Computed values

## YFI2 in P6_3/mmc, -1.5% (11-20) biaxial strain
HSE06+D3 results
theoretical smallest direct gap: 3.510 eV
energy relative to the unstrained cell: 2.125 meV/atom
mean in-plane stress, positive in tension: -0.715 GPa

## ordered Cd0.75Hg0.25S0.5Se0.5 in R3m, +1% (10-10) biaxial strain
r2SCAN+rVV10+SOC results
theoretical smallest direct gap: 0.439 eV